First-principles data

crystal, space group, method, result
hexagonal aluminium monotelluride, P-6m2, r2SCAN+rVV10, χ (monolayer) 3.49 eV; geometric thickness of one layer (without vdW radii) 5.09 Å; lattice strain on going from bulk to free-standing monolayer 0.0 %; basal spacing of the crystal 8.67 Å; minimum interlayer atom–atom distance 4.28 Å
rhombohedral Y2SiAt2, R-3m, r2SCAN+rVV10, χ (monolayer) 4.24 eV; geometric thickness of one layer (without vdW radii) 7.30 Å; lattice strain on going from bulk to free-standing monolayer 0.0 %; basal spacing of the crystal 10.80 Å; minimum interlayer atom–atom distance 4.27 Å
PdTeICl, P-1, r2SCAN+rVV10, χ (monolayer) 5.39 eV; geometric thickness of one layer (without vdW radii) 6.53 Å; basal spacing of the crystal 7.64 Å; minimum interlayer atom–atom distance 3.57 Å
CrSnS3, P21/m, r2SCAN+rVV10, χ (monolayer) 5.47 eV; geometric thickness of one layer (without vdW radii) 5.93 Å; basal spacing of the crystal 8.72 Å; minimum interlayer atom–atom distance 3.68 Å
rhombohedral Li2WBr6, R-3, r2SCAN+U+rVV10, χ (monolayer) 5.51 eV; net magnetisation M of the isolated layer 2 μB per formula unit; geometric thickness of one layer (without vdW radii) 2.96 Å; lattice strain on going from bulk to free-standing monolayer 0.0 %; basal spacing of the crystal 6.13 Å; minimum interlayer atom–atom distance 3.82 Å
rhombohedral BaMgBiI, R-3m, r2SCAN+rVV10, χ (monolayer) 3.77 eV; geometric thickness of one layer (without vdW radii) 12.06 Å; lattice strain on going from bulk to free-standing monolayer -0.2 %; basal spacing of the crystal 15.24 Å; minimum interlayer atom–atom distance 4.29 Å
NiPt3Te8, C2/m, r2SCAN+rVV10, χ (monolayer) 4.46 eV; geometric thickness of one layer (without vdW radii) 2.85 Å; basal spacing of the crystal 5.28 Å; minimum interlayer atom–atom distance 3.43 Å
AlTaS4, P2/m, r2SCAN+rVV10, χ (monolayer) 6.05 eV; geometric thickness of one layer (without vdW radii) 2.89 Å; lattice strain on going from bulk to free-standing monolayer 0.0 %; basal spacing of the crystal 5.91 Å; minimum interlayer atom–atom distance 3.65 Å
rhombohedral Y2SnAt2, R-3m, r2SCAN+rVV10, χ (monolayer) 3.91 eV; geometric thickness of one layer (without vdW radii) 7.42 Å; lattice strain on going from bulk to free-standing monolayer 0.0 %; basal spacing of the crystal 10.86 Å; minimum interlayer atom–atom distance 4.28 Å
rhombohedral Sb2Se2S, R-3m, r2SCAN+rVV10, χ (monolayer) 4.79 eV; geometric thickness of one layer (without vdW radii) 6.67 Å; lattice strain on going from bulk to free-standing monolayer -0.3 %; basal spacing of the crystal 9.52 Å; minimum interlayer atom–atom distance 3.68 Å
SrRe2O8, P-3m1, r2SCAN+rVV10, χ (monolayer) 4.24 eV; geometric thickness of one layer (without vdW radii) 7.13 Å; lattice strain on going from bulk to free-standing monolayer -1.0 %; basal spacing of the crystal 4.84 Å; minimum interlayer atom–atom distance 3.08 Å
La2Te5O13, P-1, r2SCAN+rVV10, χ (monolayer) 2.33 eV; geometric thickness of one layer (without vdW radii) 11.10 Å; basal spacing of the crystal 10.66 Å; minimum interlayer atom–atom distance 2.95 Å
SbOF3, Immm, r2SCAN+rVV10, χ (monolayer) 6.76 eV; geometric thickness of one layer (without vdW radii) 3.72 Å; basal spacing of the crystal 4.07 Å; minimum interlayer atom–atom distance 2.79 Å
monoclinic MgSnI4, C2/m, r2SCAN+rVV10, χ (monolayer) 3.23 eV; geometric thickness of one layer (without vdW radii) 3.58 Å; basal spacing of the crystal 6.92 Å; minimum interlayer atom–atom distance 4.12 Å
triclinic NaClO4·2H2O, P-1, r2SCAN+rVV10, χ (monolayer) 1.67 eV; geometric thickness of one layer (without vdW radii) 5.55 Å; basal spacing of the crystal 6.63 Å; minimum interlayer atom–atom distance 1.87 Å
triclinic VSbO2F6, P-1, r2SCAN+rVV10, χ (monolayer) 6.55 eV; geometric thickness of one layer (without vdW radii) 4.37 Å; basal spacing of the crystal 5.07 Å; minimum interlayer atom–atom distance 2.74 Å